Computed values

bilayer of WSSe (Se-W-S from the bottom) on MoSe2 with its upper layer shifted 1/6 of the cell's long diagonal from AbA AbA stacking, sites lettered from the bottom, anions in capitals, strained to a common lattice, AbA BcB is at 1/3
functional: r²SCAN+rVV10
remark: not checked against measurements
energy relative to AbA BcB stacking: 40.84 meV per unit cell
spacing of the atomic planes bounding the van der Waals gap: 3.633 Å
electrostatic potential difference (vacuum above minus vacuum below): -685.3 mV

clean W(110), bis(cyclopentadienyl)dimethylhafnium adsorbed on a full inhibitor layer of bis(dimethylamino)dimethylsilane (bound by SiMe2(NMe2)2 → SiC4H12N* + C2H6N*; 1.3 per nm²), cell footprint 1.48 nm², gas pressure set to 10 Pa
functional: transition-state theory on optB88-vdW//r²SCAN+rVV10
remark: not checked against measurements; with estimated vibrations
lg θeq for molecular adsorption at 250 °C, with no reactions considered: -6.2

extra gallium atom in a borosilicate glass with four B to 15 Si atoms, +3 charge state, Fermi level at the middle of the gap, averaged over supercells using the most stable site in each
functional: PBEsol on r²SCAN geometries
remark: not checked against measurements; the glass is a bond-switching model
insertion energy relative to bulk Ga: 7.38 eV
formation energy with μ_Ga set to the energy of an isolated Ga atom: 4.32 eV

gaseous SiF4(thf), name: tetrafluoro(tetrahydrofuran)silicon
functional: ωB97M-V//ωB97X-D3(BJ)
E_cation(relaxed, weakly bound fragments) − E_cation(neutral geometry): -1.43 eV

gas-phase abstraction TiCpCl3 + H → TiCpCl2 + HCl
functional: ωB97X-D3(BJ)
reacting Ti-Cl bond length in reactant 1: 2.21 Å
Mayer bond order of the first reactant's reacting titanium–chlorine bond: 1.14
Ti Hirshfeld charge (first reactant): 0.35 e

SiF3_ads → SiF2_ads + F_ads on silicon-terminated TiSi2(111) with the C54 structure
functional: RPBE//rev-vdW-DF2
remark: not checked against measurements
ΔrE for separately adsorbed species: 0.38 eV

barium-doped Hf0.75Zr0.25O2 in the polar Pca2_1 phase, Ba on 3.12% of cation sites with compensating V_O on 1.56% of O sites, fully relaxed Hf23Zr8BaO63 supercell, one special quasi-random structure
functional: r²SCAN+rVV10
remark: not checked against measurements
BH: 207 GPa
GH: 110 GPa

a C dangling bond (backed by three Si) near the interface of SiO2 on the polar faces of 4H-SiC, 0.8 Å into the 4H-SiC from interface 2, the C face, (000-1), of 4H-SiC against SiO2, total charge +1, reaction: C-H + H on an anion → bare C + H2
functional: HISS + transition-state theory with a kT/h prefactor
remark: one path at one site in one model; the same calculation in HSE06 missed its lab check
log₁₀ of the forward reaction rate (s⁻¹) including zero-point energy at 125 °C: -36.8
log₁₀ of the forward reaction rate (s⁻¹) including zero-point energy at 400 °C: -16.3
decadic logarithm of the ZPVE-corrected rate constant of the reverse reaction in s⁻¹ at 125 °C: 7.2
decadic logarithm of the ZPVE-corrected rate constant of the reverse reaction in s⁻¹ at 400 °C: 9.8

cyclo[C(CHCH3)CHCHCHCH](ads) on RuAl(100), Al-terminated
functional: rev-vdW-DF2
d(C_ads–Al_surf), shortest: 2.13 Å
longest C–C bond in the adsorbed species: 1.52 Å

gas-phase reaction Fe(CO)4(SMe2) → Fe(CO)3(SMe2) + CO
functional: a collision-limit estimate on ωB97M(2)//PBE0-D3(BJ)
remark: not checked against measurements; far from the other functionals; a ground state's spin is unsure
upper limit of log10 k∞ (k∞ in s⁻¹) at 200 °C: -7.0
upper limit of log10 k∞ (k∞ in s⁻¹) at 300 °C: -2.3
upper limit of log10 k∞ (k∞ in s⁻¹) at 400 °C: 1.0

clean Cu(111), ordered monolayer of the phosphonic acid C12H27O3P (R-PO(OH)2 → RPO3H* + ½ H2, R = dodecyl), surface density 5.21 molecules per nm², 2 in each cell
functional: rev-vdW-DF2
remark: this kind of calculation missed its lab check
film thickness from the topmost atom of the uncoated substrate to the topmost atom of the monolayer, ignoring hydrogen: 16.5 Å

amorphous In-Ga-O with In:Ga = 3:1, O atom (of those within 4 Å) whose 1s level changes most at an O vacancy (charge +2)
functional: r²SCAN with half a core hole
remark: such values missed their lab check; a learned potential made the glass; some sites include a lasting rearrangement of the glass
centroid of the O K-edge X-ray absorption spectrum from 528 to 548 eV, broadened by 1 eV, aligned to the experimental peak of ZnO and averaged over the 4 O sites coordinated by 3 In and 1 Ga: 538.60 eV
O K-edge NEXAFS centroid position (528 to 548 eV, broadened by 1 eV, energy axis calibrated on the experimental ZnO peak, mean of the 4 absorbing sites with a first coordination shell of 4 In): 538.17 eV
O K-edge onset shift relative to the same atom without the defect, averaged over 16 sites: -0.09 eV
lowest value over 16 sites of the oxygen K-edge X-ray absorption onset shift, referenced to the same atom without the defect: -0.54 eV
shift of the O K-edge absorption threshold with respect to the same atom in the absence of the defect, maximum across 16 sites: 0.21 eV
1σ width of the distribution of O K-edge absorption onset shifts over 16 sites: 0.23 eV

gaseous Ga(C9H19N)(C3HF6O)3 (C9H19N has SMILES CC1(C)CCCC(C)(C)N1, C3HF6O has SMILES [O-]C(C(F)(F)F)C(F)(F)F), from the crystal with space group P21/c, 4 formula units per primitive cell, hypothetical packing copied from the In analogue
functional: rev-vdW-DF2
permanent electric dipole moment (μ): 9.25 D
Ga-O bond length (avg.): 1.841 Å
Ga-N bond length (avg.): 2.048 Å

gas-phase dissociative ionization e⁻ + MoMeCl3 → MoMeCl2 + Cl⁺ + 2 e⁻
functional: B2GP-PLYP-D3(BJ)//ωB97X-D3(BJ)
remark: not checked against measurements
reaction threshold energy from thermochemistry at 0 K: 16.72 eV

O vacancy in the vicinity of the a-InGaZnO4/a-SiO2 interface, 3.3 Å into the amorphous InGaZnO4 from interface 1, total charge +1, reaction: H in the O vacancy → the vacancy + H on a nearby anion
functional: HISS + transition-state theory with a kT/h prefactor
remark: one path at one site in one model; the reactants have a lower arrangement; not checked against measurements
log₁₀ of the forward reaction rate (s⁻¹) including zero-point energy at 125 °C: -5.3
log₁₀ of the forward reaction rate (s⁻¹) including zero-point energy at 400 °C: 2.4

amorphous In-Zn oxide (In:Zn = 2:1), Zn atom (neighbours O at 1.85, 1.92, 2.01 and 2.48 Å; nearest metal Zn at 2.98 Å; 1.92 Å from the defect) at an O vacancy (charge +2; the missing O was bonded to 3 In and 1 Zn; nearest metals Zn at 1.9 Å, In at 2.3 Å, In at 2.6 Å, In at 2.7 Å and In at 3.2 Å)
functional: r²SCAN
remark: not checked against measurements; a learned potential made the glass; without the cell's charged background, about 0.2 eV higher per unit of positive charge; with the core hole its sign may differ
initial-state Zn 1s core-level binding energy shift relative to the Zn average in the defect-free film: 0.65 eV
initial-state zinc 1s core-electron binding energy minus that of the same atom without the defect: 0.78 eV

zinc-blende SiGe, vacant silicon site neighboring phosphorus on the germanium site, an ordered alloy, charge -2, spin 1/2, about Cs symmetry, nucleus: Si with 4 Ge at 2.40 to 2.41 Å, 6.22 Å from the atom with the most spin, mean of 2 alike
functional: PBEsol on HSE06 geometries
Voronoi spin population of the atom: 0.009 electrons

bare (100) face of TiN, reaction MoO2Br2 → MoO2Br* + Br* at a full inhibitor layer of acetylacetone (enol) (bound by Hacac → C5H7O2* + ½ H2; 3.4 per nm²), 1.78 nm² supercell
functional: optB88-vdW//r²SCAN+rVV10
remark: not checked against measurements; from a constrained structure, not a true saddle; its electronic state is in doubt; the adsorbed precursor is ionized, so this holds only at about one per cell
Ea from the adsorbed state: 1.10 eV

Li2PdIn in F-43m
functional: r²SCAN with spin–orbit coupling + Boltzmann transport
remark: the same calculation in r2SCAN missed its lab check
phonon-limited electron mean free path at 295 K, calculated as ρλ divided by the phonon-limited resistivity: 10.8 nm
current-weighted electron MFP at 295 K: 11.4 nm

OH-terminated α-quartz SiO2(0001) with 9.7 OH nm⁻² as geminal silanols, surface O atom (bonded to H, and to C of the adsorbate; accepting an H bond from O, donating an H bond to O; 0.6 Å above the adsorbate-free surface's top heavy atom) beside reacted CH2 (turned into CH3O (with OH from the slab, on Si)), surface coverage 0.70 nm⁻²
functional: r²SCAN ΔSCF on r²SCAN+rVV10 geometries
remark: its lab check passed, but had no case like this; other products may be lower
O 1s core-level binding energy (CLBE, from the surface's pre-adsorption vacuum level, aligned to one measured peak): 538.60 eV
O 1s relative binding energy (substrate line set to zero): 0.59 eV
O 1s initial-state shift vs. the substrate line: 0.20 eV
final-state relaxation term in BE(O 1s) − BE(substrate O 1s): 0.39 eV

gas-phase ligand exchange Pt(MeCp)(CH3)3 + SiH2I2 → Pt(MeCp)(CH3)2I + SiH2ICH3
functional: PBE0-D3(BJ)//ωB97X-D3(BJ)
remark: not checked against measurements; part of the path wasn't followed, so the barrier may be higher
enthalpic barrier at 298 K from infinitely separated reactants along the singlet reaction path: 117.4 kJ/mol

Cl-covered Si(001)-2×1 with rebonded SB steps, reaction SiH3(g) + Cl* → SiH3Cl(g) (abstraction by a radical) at a surface Si atom that is rebonded to a step, 4.73 nm² cell
functional: RPBE//r²SCAN+rVV10
remark: not checked against measurements; an electron probably moves on adsorption; the surface has already gained unpaired spins
E_ads before reaction (negative = bound): 0.04 eV

monoclinic ZrO2, hydrogen interstitial neighboring the fluorine interstitial, charge -1, spin 1/2, about C1 symmetry, nucleus: Zr with 7 O at 2.08 to 2.27 Å, 3.24 Å from the atom with the most spin
functional: PBEsol on HSE06 geometries
remark: not checked against measurements; this charge is never the stable one
CQ(⁹¹Zr): -16.4 MHz

gas-phase reaction MoO(OtBu)4 → MoO(OH)(OtBu)3 + Me2C=CH2
functional: transition-state theory on ωB97M(2)//PBE0-D3(BJ)
remark: not checked against measurements
log10 of the high-pressure-limit unimolecular rate constant k∞ in s⁻¹ at 200 °C: -7.0
log10 of the high-pressure-limit unimolecular rate constant k∞ in s⁻¹ at 300 °C: -3.3
log10 of the high-pressure-limit unimolecular rate constant k∞ in s⁻¹ at 400 °C: -0.7